At the HSE06 level, Ag$_2$MgSiSe$_4$ (space group I$\bar{4}$2m, No. 121) ([001] axis strained uniaxially by -1.5%) shows a frequency of the lowest Γ-point optical mode (negative values denote imaginary frequencies) of 42.81 cm⁻¹.
According to PBEsol, Co$_2$WGeSi$_2$ (space group P4mm, No. 99) has a frequency of the lowest Γ-point optical mode (negative values denote imaginary frequencies) of 82.30 cm⁻¹.
According to PET-OMat-S (machine-learned potential), ZrRuSn intermetallic (space group P$\bar{6}$2m, No. 189) has a frequency of the lowest Γ-point optical mode (negative values denote imaginary frequencies) of 94.88 cm⁻¹.
According to MACE-MPA-0 (machine-learned potential), TaLuN$_2$O (space group Ima2, No. 46) (remark: doubtful) has a frequency of the lowest Γ-point optical mode (negative values denote imaginary frequencies) of -33.33 cm⁻¹.
At the BLYP level, Ir$_2$MgAl intermetallic (space group P4/mmm, No. 123) shows a frequency of the lowest Γ-point optical mode (negative values denote imaginary frequencies) of 98.81 cm⁻¹.
At the HSE06 level, CsCuSe (space group Cmcm) (-1.2% uniaxial strain along [100]) shows a frequency of the lowest Γ-point optical mode (negative values denote imaginary frequencies) of 23.63 cm⁻¹.
According to r²SCAN, Ba4Ge3O10 (space group I4/mmm) has a frequency of the lowest Γ-point optical mode (negative values denote imaginary frequencies) of 65.86 cm⁻¹.
According to optB88-vdW, lanthanum oxybromide (space group P4/nmm, No. 129) has a frequency of the lowest Γ-point optical mode (negative values denote imaginary frequencies) of 95.69 cm⁻¹.
According to SevenNet-l3i5 (machine-learned potential), HgPb$_2$Sn$_2$Te$_5$ (mercury lead tin telluride) (space group Imm2, No. 44) has a frequency of the lowest Γ-point optical mode (negative values denote imaginary frequencies) of -38.08 cm⁻¹.
According to r²SCAN, GaIn$_3$As$_3$Sb (space group Pm, No. 6) (under uniaxial strain of +1.5% in the [001] direction, other dimensions fixed) has a frequency of the lowest Γ-point optical mode (negative values denote imaginary frequencies) of 37.17 cm⁻¹.
At the r²SCAN level, ZrTiAs (zirconium titanium arsenide) (space group I4/mmm, No. 139) shows a frequency of the lowest Γ-point optical mode (negative values denote imaginary frequencies) of 116.5 cm⁻¹.
At the r²SCAN level, Ca4PbO5 (space group I4) (on the lattice of Sr4PbO5) shows a frequency of the lowest Γ-point optical mode (negative values denote imaginary frequencies) of 22.05 cm⁻¹.